barium hexafluoroiridate(IV) (BaIrF6) (space group R-3m, No. 166) by LDA → min. optical phonon freq. at Γ (imag. as negative) -91.06 cm^-1
AgAlSeS (space group I212121, No. 24) by r²SCANh+SOC → average volume per atom 22.8 A^3/atom